Simulation summary

compound	case	method	remark	result
SiH2I2 adsorbate on the CoSi(100) slab with mixed Co–Si termination and a pre-existing adlayer of 3.4 CO units per nm²	slab cell with a surface area of 1.17 nm²	r2SCAN+rVV10//rev-vdW-DF2	the same calculation in rev-vdW-DF2 missed its lab check on clean surfaces; an adsorbed state may be short-lived; the slab's lower magnetic state isn't used	adsorption energy (negative if bound) -2.61 eV
the reaction MoO2* → MoO* + O* on Si-terminated Mo3Si(110) precovered with 11.8 O per nm²	1.35 nm² cell	optB88-vdW//rev-vdW-DF2	the same calculation in rev-vdW-DF2 missed its lab check on clean surfaces' barriers; the surface itself rearranges; the layer rearranges into a higher form than its reference, and a lower one may exist; the layer has a lower arrangement that the search missed	activation barrier from the adsorbed reactant 1.32 eV